{"formula": "clean (110) surface of tungsten", "case": "reaction [C6H13S]* + HfCl4 → Cl* + [C6H13S]HfCl3 at a full inhibitor layer of hexanethiol (bound by HexSH → C6H13S* + ½ H2; 6.1 per nm²), 1.48 nm² cell, gas at 10 Pa", "xc": "transition-state theory on r²SCAN+rVV10", "remark": "not checked against measurements; a higher saddle may lie on the way; an unconfirmed saddle; with estimated vibrations", "Arrhenius activation energy of the reaction from the adsorbed state at 250 °C [eV]": 2.23, "log10 of the prefactor of the reaction from the adsorbed state in s⁻¹ at 250 °C": 11.8, "common logarithm of the forward reaction rate coefficient (per second, from the adsorbed state) at 250 °C": -9.7, "base-10 logarithm of the reactive sticking coefficient, 250 °C": -24.6}
{"formula": "a-HfO2 with an OH site density of 6.7 sites/nm²", "case": "reaction [C2H3O2]* + HfCl4 → Cl* + [C2H3O2]HfCl3* at a full inhibitor layer of acetic acid (bound by AcOH + OH* → C2H3O2* + H2O; 6.7 per nm²), less one molecule per cell,, 1.19 nm² cell, gas at 10 Pa", "xc": "transition-state theory on ωB97M-V//r²SCAN+rVV10", "remark": "not checked against measurements; an unconfirmed saddle; one patch of a glass that a learned potential made; with estimated vibrations", "Arrhenius activation energy of the reaction from the adsorbed state at 250 °C [eV]": 1.43, "common logarithm of the forward reaction rate coefficient (per second, from the adsorbed state) at 250 °C": -0.6, "log₁₀ of the forward reaction rate per surface site (s⁻¹) at 250 °C, back reaction ignored": -0.6}
{"formula": "amorphous Si3N4 with 4.3 NH2 and 4.3 NH per nm²", "case": "reaction N-H* + MoCl5 → N-MoCl4* + HCl at a full inhibitor layer of acetic acid (bound by AcOH + NH2* → C2H3O2* + NH3; 4.3 per nm²), 1.16 nm² cell, gas at 10 Pa", "xc": "transition-state theory on r²SCAN+rVV10", "remark": "not checked against measurements; a higher saddle may lie on the way; from a constrained structure, not a true saddle; its edge-sharing tetrahedra may be unusually reactive; one patch of a glass that a learned potential made; the slab has a lower form; with estimated vibrations", "Arrhenius activation energy of the reaction from the adsorbed state at 400 °C [eV]": 0.44, "log10 of the prefactor of the reaction from the adsorbed state in s⁻¹ at 400 °C": 13.2, "common logarithm of the forward reaction rate coefficient (per second, from the adsorbed state) at 400 °C": 9.9, "base-10 logarithm of the reactive sticking coefficient, 400 °C": -3.0}
{"formula": "a-Al2O3 with an OH site density of 7.2 sites/nm²", "case": "reaction OH* + PhCOOH → C7H5O2* + H2O (PhCOOH = benzoic acid), 1.11 nm² cell, gas at 10 Pa", "xc": "transition-state theory on ωB97M-V//r²SCAN+rVV10", "remark": "r2SCAN+rVV10 missed its lab check on sticking probabilities; a lower path may exist; an unconfirmed saddle; includes a surface proton's move; one patch of a glass that a learned potential made; the slab has a lower form; with estimated vibrations", "Arrhenius activation energy of the reaction from the adsorbed state at 250 °C [eV]": 0.49, "common logarithm of the forward reaction rate coefficient (per second, from the adsorbed state) at 250 °C": 8.9}
{"formula": "bare Ru(0001)", "case": "reaction Ta(NMe2)5 → C10H29N5Ta* + H* (by C-H scission; Ta(NMe2)5 = pentakis(dimethylamido)tantalum) at a full inhibitor layer of (dimethylamino)trimethylsilane (bound by SiMe3(NMe2) → SiC5H14N* + ½ H2; 1.9 per nm²), less one molecule per cell,, 1.57 nm² cell, gas at 10 Pa", "xc": "transition-state theory on optB88-vdW//r²SCAN+rVV10", "remark": "not checked against measurements; with estimated vibrations", "Arrhenius activation energy of the reaction from the adsorbed state at 250 °C [eV]": 0.50, "common logarithm of the forward reaction rate coefficient (per second, from the adsorbed state) at 250 °C": 4.7, "log kb (base 10, backward reaction, s⁻¹) at 250 °C": 6.2, "base-10 logarithm of the reactive sticking coefficient, 250 °C": -1.0}
{"formula": "a-SiO2 with an OH site density of 4.1 sites/nm²", "case": "reaction O-H* + MoO2Cl2 → O-MoO2Cl* + HCl at a full inhibitor layer of 2,2,6,6-tetramethyl-3,5-heptanedione (enol) (bound by Hthd + OH* → C11H19O2* + H2O; 1.4 per nm²), 1.45 nm² cell, gas at 10 Pa", "xc": "transition-state theory on ωB97M-V//r²SCAN+rVV10", "remark": "not checked against measurements; one patch of a glass that a learned potential made; the reference layer relaxed to a lower form; the slab has a lower form; with estimated vibrations", "Arrhenius activation energy of the reaction from the adsorbed state at 400 °C [eV]": 0.91, "common logarithm of the forward reaction rate coefficient (per second, from the adsorbed state) at 400 °C": 6.4, "log kb (base 10, backward reaction, s⁻¹) at 400 °C": 10.0, "−kB d ln k_des/d(1/T) of the gaseous product at 400 °C [eV]": 0.33, "lg(k_des/s⁻¹) for gaseous product desorption, T = 400 °C": 12.8, "base-10 logarithm of the reactive sticking coefficient, 400 °C": -5.6}
{"formula": "TiN(111) slab with F adatoms filling all the positions that would continue the N sublattice", "case": "reaction Ru(tmm)(CO)3 → Ru(tmm)(CO)2* + CO (Ru(tmm)(CO)3 = tricarbonyl(trimethylenemethane)ruthenium), 0.93 nm² cell, gas at 10 Pa", "xc": "transition-state theory on rev-vdW-DF2//r²SCAN+rVV10", "remark": "this method missed its lab check on sticking probabilities; a higher saddle may lie on the way", "Arrhenius activation energy of the reaction from the adsorbed state at 250 °C [eV]": 1.87, "common logarithm of the forward reaction rate coefficient (per second, from the adsorbed state) at 250 °C": -3.9, "base-10 logarithm of the reactive sticking coefficient, 250 °C": -19.0}
{"formula": "clean (111) surface of copper", "case": "reaction Ru(EtCp)2 → C14H17Ru* + H* (by C-H scission; Ru(EtCp)2 = bis(ethylcyclopentadienyl)ruthenium) at a full inhibitor layer of trichloro(propyl)silane (bound by Si(nPr)Cl3 → SiC3H7Cl2* + Cl*; 2.0 per nm²), less one molecule per cell,, 1.48 nm² cell, gas at 10 Pa", "xc": "transition-state theory on rev-vdW-DF2//r²SCAN+rVV10", "remark": "not checked against measurements; an unconfirmed saddle; the inhibitors move aside, over an unknown barrier; with estimated vibrations", "Arrhenius activation energy of the reaction from the adsorbed state at 250 °C [eV]": 1.14, "common logarithm of the forward reaction rate coefficient (per second, from the adsorbed state) at 250 °C": 2.9, "log kb (base 10, backward reaction, s⁻¹) at 250 °C": 4.8, "base-10 logarithm of the reactive sticking coefficient, 250 °C": -6.1}